Simulation summary

Within DFT-r2SCAN, KTlTiO3 (P21/m) is found to have a formation enthalpy of -2.34 eV atom⁻¹.
Within DFT-r2SCAN, Cs2SmYS4 (Pmma, orthorhombic) is found to have a formation enthalpy of -2.14 eV atom⁻¹.